Simulation summary

According to HSE06 on r2SCAN geometries, an O atom (bonded to 2 In and 1 Ga; 3.52 Å from the defect) at interstitial H (charge +1; as a hydroxyl; nearest metals Zn at 2.6 Å, Ga at 2.6 Å, Zn at 2.7 Å, In at 2.8 Å and In at 3.2 Å) in a-InGaZnO4 model prepared by cooling at 3 K/ps (remark: such values missed their lab check; a learned potential made the glass; includes a lasting rearrangement of the glass) has a quadrupole coupling C_Q of ¹⁷O of 4.86 MHz.